Calculated properties

r2SCAN+U and HSE06 gives SnMn2MgO6 (space group R3) a strongest infrared line of 484 cm-1, a strongest infrared line's intensity of 3470 km/mol, a total infrared intensity of 7679 km/mol and a highest polar longitudinal frequency of 651 cm-1. r²SCAN gives Lu3Y5O12 (space group P1) a strongest infrared line of 287 cm-1, a strongest infrared line's intensity of 2001 km/mol, a total infrared intensity of 16026 km/mol and a highest polar longitudinal frequency of 622 cm-1. r²SCAN gives Sr6ScAlB6O18 (space group R-3) a strongest infrared line of 1220 cm-1, a strongest infrared line's intensity of 5802 km/mol, a total infrared intensity of 24340 km/mol and a highest polar longitudinal frequency of 1359 cm-1. r²SCAN gives 2H-SiC (space group P63mc) a strongest infrared line of 802 cm-1, a strongest infrared line's intensity of 1667 km/mol, a total infrared intensity of 2625 km/mol and a highest polar longitudinal frequency of 979 cm-1. Experimentally, it has a zone-centre LO phonon of 968 cm⁻¹ (2H, 298 K, A1, Raman scattering). r²SCAN gives La2Zr2O5S2 (space group I4/mmm) a strongest infrared line of 262 cm-1, a strongest infrared line's intensity of 3566 km/mol, a total infrared intensity of 13982 km/mol and a highest polar longitudinal frequency of 945 cm-1. r2SCAN+U+rVV10 and HSE06 predicts that C12H18Mn3N4O18 (space group P-1) has a strongest infrared line of 1536 cm-1, a strongest infrared line's intensity of 5846 km/mol, a total infrared intensity of 45050 km/mol and a highest polar longitudinal frequency of 3581 cm-1. r2SCAN+rVV10 and HSE06 predicts that MnS2C2N2 (space group C2/m) has a strongest infrared line of 2141 cm-1, a strongest infrared line's intensity of 3232 km/mol, a total infrared intensity of 3906 km/mol and a highest polar longitudinal frequency of 2202 cm-1. r2SCAN+U and HSE06 predicts that RbVOF3 (space group Pbam) has a strongest infrared line of 1014 cm-1, a strongest infrared line's intensity of 455 km/mol, a total infrared intensity of 1914 km/mol and a highest polar longitudinal frequency of 1063 cm-1. r2SCAN+U and HSE06 gives wolframite-type VFeO4 a strongest infrared line of 449 cm-1, a strongest infrared line's intensity of 2502 km/mol, a total infrared intensity of 11526 km/mol and a highest polar longitudinal frequency of 885 cm-1. r2SCAN+rVV10 and r2SCAN predicts that Sb2S3 (space group P21/c) has a strongest infrared line of 231 cm-1, a strongest infrared line's intensity of 667 km/mol, a total infrared intensity of 2012 km/mol and a highest polar longitudinal frequency of 349 cm-1. r²SCAN gives SrNaBO3 (space group P21/c) a strongest infrared line of 1260 cm-1, a strongest infrared line's intensity of 960 km/mol, a total infrared intensity of 3074 km/mol and a highest polar longitudinal frequency of 1365 cm-1. r²SCAN gives Al2SnO7B2 (space group R32) a strongest infrared line of 1272 cm-1, a strongest infrared line's intensity of 4561 km/mol, a total infrared intensity of 10447 km/mol and a highest polar longitudinal frequency of 1385 cm-1. r²SCAN predicts that Pd2OF2 (space group I41/amd) has a strongest infrared line of 419 cm-1, a strongest infrared line's intensity of 387 km/mol, a total infrared intensity of 958 km/mol and a highest polar longitudinal frequency of 703 cm-1. r2SCAN+U and HSE06 gives Mn2CaO4 (space group Pbcm) a strongest infrared line of 551 cm-1, a strongest infrared line's intensity of 1242 km/mol, a total infrared intensity of 5733 km/mol and a highest polar longitudinal frequency of 774 cm-1. r²SCAN predicts that Sr4RhNbO8 (space group Cmmm) has a strongest infrared line of 650 cm-1, a strongest infrared line's intensity of 3013 km/mol, a total infrared intensity of 14393 km/mol and a highest polar longitudinal frequency of 781 cm-1. r2SCAN+U and HSE06 gives MoTaMnO6 (space group P42nm) a strongest infrared line of 492 cm-1, a strongest infrared line's intensity of 4596 km/mol, a total infrared intensity of 16399 km/mol and a highest polar longitudinal frequency of 843 cm-1.